Simulation summary

harmonic transition-state theory on RPBE//rev-vdW-DF2 gives the dissociation of adsorbed BH<sub>3</sub> into adsorbed BH<sub>2</sub> and H on Br-precovered Mo(110) (6.2 Br atoms per nm²) (1.12 nm² cell) a base-10 logarithm of the forward reaction rate constant in s⁻¹ at 200 °C of 12.1, a base-10 logarithm of the forward reaction rate constant in s⁻¹ at 300 °C of 12.3, a base-10 logarithm of the forward reaction rate constant in s⁻¹ at 400 °C of 12.4 and a 300 °C reverse rate constant per site at unit coverages, log10(k/s⁻¹) of 9.2.
harmonic transition-state theory on optB88-vdW//rev-vdW-DF2 predicts that the reaction Mo(CH3NCH2)(N(CH3)2)* → Mo(N(CH3)2)* + CH3NCH2* on Si-terminated tetragonal MoSi2(112) (remark: the same calculation in rev-vdW-DF2 missed its lab check on barriers) has a base-10 logarithm of the forward reaction rate constant in s⁻¹ at 200 °C of 1.2, a base-10 logarithm of the forward reaction rate constant in s⁻¹ at 300 °C of 3.5, a base-10 logarithm of the forward reaction rate constant in s⁻¹ at 400 °C of 5.1 and a 300 °C reverse rate constant per site at unit coverages, log10(k/s⁻¹) of 7.3.
harmonic transition-state theory on r2SCAN+rVV10//rev-vdW-DF2 predicts that scission of surface-bound CH<sub>3</sub>C into surface-bound CH<sub>3</sub> and a carbon adatom on the Al/Sc termination of Al<sub>3</sub>Sc(111) (remark: the same calculation in rev-vdW-DF2 missed its lab check on barriers) has a base-10 logarithm of the forward reaction rate constant in s⁻¹ at 200 °C of -4.0, a base-10 logarithm of the forward reaction rate constant in s⁻¹ at 300 °C of -0.9 and a base-10 logarithm of the forward reaction rate constant in s⁻¹ at 400 °C of 1.3.
harmonic transition-state theory on RPBE//rev-vdW-DF2 predicts that the reaction IrO(MeCp)* → Ir(MeCp)* + O* on Ir(111) has a base-10 logarithm of the forward reaction rate constant in s⁻¹ at 200 °C of 13.0, a base-10 logarithm of the forward reaction rate constant in s⁻¹ at 300 °C of 13.1, a base-10 logarithm of the forward reaction rate constant in s⁻¹ at 400 °C of 13.1 and a 300 °C reverse rate constant per site at unit coverages, log10(k/s⁻¹) of 5.2.
harmonic transition-state theory on rev-vdW-DF2 predicts that the dissociation of SiI<sub>2</sub>N(C(CH<sub>3</sub>)(NCH<sub>3</sub>))(CH<sub>3</sub>)* into Me-amd* and SiI<sub>2</sub>* on Ni/Si-terminated NiSi(111) (Me-amd: N,N'-dimethylacetamidinate) (remark: this method missed its lab check on barriers; only an estimate, as no saddle converged) has a base-10 logarithm of the forward reaction rate constant in s⁻¹ at 200 °C of 7.8, a base-10 logarithm of the forward reaction rate constant in s⁻¹ at 300 °C of 8.7 and a base-10 logarithm of the forward reaction rate constant in s⁻¹ at 400 °C of 9.3.
harmonic transition-state theory on RPBE//rev-vdW-DF2 gives the reaction Ru(C2H5)Cp(CO)2* + O* → Ru(CH3CH)Cp(CO)2* + OH* on Ru(0001) precovered with 5.0 O per nm² (1.59 nm² cell) (remark: may be too fast, as any rise to the separated fragments isn't counted) a log10(k<sub>f</sub>/s⁻¹) at 200 °C, per site at unit coverages of 0.8, a log10(k<sub>f</sub>/s⁻¹) at 300 °C, per site at unit coverages of 2.9 and a log10(k<sub>f</sub>/s⁻¹) at 400 °C, per site at unit coverages of 4.3.
harmonic transition-state theory on RPBE//rev-vdW-DF2 gives the dissociation of adsorbed SiH<sub>4</sub> into adsorbed SiH<sub>3</sub> and H on Si-precovered Rh(111) (9.9 Si atoms per nm²) (1.01 nm² cell) (remark: the reactant is unbound in this method, so this means little) a base-10 logarithm of the forward reaction rate constant in s⁻¹ at 200 °C of 8.4, a base-10 logarithm of the forward reaction rate constant in s⁻¹ at 300 °C of 8.9 and a base-10 logarithm of the forward reaction rate constant in s⁻¹ at 400 °C of 9.3.
harmonic transition-state theory on rev-vdW-DF2 predicts that the reaction AlCl2F* → AlCl2* + F* on Al/Ir-terminated IrAl(110) (remark: this method missed its lab check on barriers; the saddle is mainly another motion than the bond's breaking) has a base-10 logarithm of the forward reaction rate constant in s⁻¹ at 200 °C of 1.1, a base-10 logarithm of the forward reaction rate constant in s⁻¹ at 300 °C of 3.2, a base-10 logarithm of the forward reaction rate constant in s⁻¹ at 400 °C of 4.7, a 300 °C reverse rate constant per site at unit coverages, log10(k/s⁻¹) of 8.8 and a reactive sticking coefficient at 300 °C (log10) of 0.0.
harmonic transition-state theory on rev-vdW-DF2 predicts that CH<sub>3</sub>OH* → CH<sub>3</sub>* + OH* on Ni-terminated δ-Ni<sub>2</sub>Si(100) (lattice parameters b < a < c) (remark: this method missed its lab check on barriers) has a base-10 logarithm of the forward reaction rate constant in s⁻¹ at 200 °C of -0.9, a base-10 logarithm of the forward reaction rate constant in s⁻¹ at 300 °C of 1.4, a base-10 logarithm of the forward reaction rate constant in s⁻¹ at 400 °C of 3.0, a 300 °C reverse rate constant per site at unit coverages, log10(k/s⁻¹) of -4.6 and a reactive sticking coefficient at 300 °C (log10) of -7.8.
harmonic transition-state theory on optB88-vdW//rev-vdW-DF2 predicts that the decomposition step of surface-bound cyclic CH(SiH<sub>3</sub>)CHCHCHCH to cyclic CH(SiH<sub>2</sub>)CHCHCHCH plus adsorbed H on Co/Si-terminated CoSi<sub>2</sub>(110) (remark: the same calculation in rev-vdW-DF2 missed its lab check on barriers; it probably has a faster way to split; DFT didn't follow the whole path) has a base-10 logarithm of the forward reaction rate constant in s⁻¹ at 200 °C of 10.3, a base-10 logarithm of the forward reaction rate constant in s⁻¹ at 300 °C of 10.6, a base-10 logarithm of the forward reaction rate constant in s⁻¹ at 400 °C of 10.9, a 300 °C reverse rate constant per site at unit coverages, log10(k/s⁻¹) of 5.4 and a reactive sticking coefficient at 300 °C (log10) of 0.0.
harmonic transition-state theory on RPBE//rev-vdW-DF2 gives the reaction Al(C2H5)3* → Al(C2H5)2* + C2H5* on Al-terminated RuAl(100) precovered with 4.7 C2H5 per nm² (1.07 nm² cell) (remark: the barrier may be too high, as the path starts above the reactants' lowest state; the layer rearranges into a higher form than its reference, and a lower one may exist; may be too fast, as any rise to the separated fragments isn't counted; the reactant is unbound in this method, so this means little) a base-10 logarithm of the forward reaction rate constant in s⁻¹ at 200 °C of -22.1, a base-10 logarithm of the forward reaction rate constant in s⁻¹ at 300 °C of -16.6 and a base-10 logarithm of the forward reaction rate constant in s⁻¹ at 400 °C of -12.8.
harmonic transition-state theory on r2SCAN+rVV10//rev-vdW-DF2 gives the elementary step HCHO* → HCO* + H* at the Al/Co-terminated (110) surface of CoAl (remark: the same calculation in rev-vdW-DF2 missed its lab check on barriers; the slab's lower magnetic state isn't used) a base-10 logarithm of the forward reaction rate constant in s⁻¹ at 200 °C of 13.0, a base-10 logarithm of the forward reaction rate constant in s⁻¹ at 300 °C of 13.1, a base-10 logarithm of the forward reaction rate constant in s⁻¹ at 400 °C of 13.1, a 300 °C reverse rate constant per site at unit coverages, log10(k/s⁻¹) of 7.6 and a reactive sticking coefficient at 300 °C (log10) of 0.0.
harmonic transition-state theory on rev-vdW-DF2 gives Al(C<sub>2</sub>H<sub>5</sub>)F(ads) → AlF(ads) + C<sub>2</sub>H<sub>5</sub>(ads) on mixed-terminated (Al/Ni) NiAl(110) (remark: this method missed its lab check on barriers; the saddle has no imaginary mode on a rigid slab) a base-10 logarithm of the forward reaction rate constant in s⁻¹ at 200 °C of 3.5, a base-10 logarithm of the forward reaction rate constant in s⁻¹ at 300 °C of 5.1, a base-10 logarithm of the forward reaction rate constant in s⁻¹ at 400 °C of 6.2 and a 300 °C reverse rate constant per site at unit coverages, log10(k/s⁻¹) of 11.1.
harmonic transition-state theory on r2SCAN+rVV10//rev-vdW-DF2 gives the reaction cyclo[CH(SiCl)CHCHCHCH]* → cyclo[CH(Si)CHCHCHCH]* + Cl* on Si-terminated TiSi(210) (axes b < c < a) (remark: the same calculation in rev-vdW-DF2 missed its lab check on barriers) a base-10 logarithm of the forward reaction rate constant in s⁻¹ at 200 °C of 9.7, a base-10 logarithm of the forward reaction rate constant in s⁻¹ at 300 °C of 10.3, a base-10 logarithm of the forward reaction rate constant in s⁻¹ at 400 °C of 10.7 and a 300 °C reverse rate constant per site at unit coverages, log10(k/s⁻¹) of 11.7.